Computed values

## TiMo3CN3 [P3m1], +0.8% (0001) biaxial strain
DFT-PBEsol results
electronic density of states near the Fermi level (within about 0.2 eV): 0.317 states/eV per atom
E_strain: 2.782 meV/atom
⟨σ_∥⟩ (tension positive): 5.701 GPa

## Mn [Im-3m]
DFT-PBE results
remark: not the ground state
electronic density of states near the Fermi level (within about 0.2 eV): 2.055 states/eV per atom
mean Fermi speed: 2.605 10⁵ m/s
spin polarization near the Fermi level: 53.41 %
Hill-averaged shear modulus G_H: 57.53 GPa
Young's modulus (Voigt–Reuss–Hill average): 160.1 GPa
elastic tensor component C11: 261.8 GPa
measured: Mn (cubic): Young's modulus = 198 GPa; Mn (α, I-43m): shear modulus = 79.5 GPa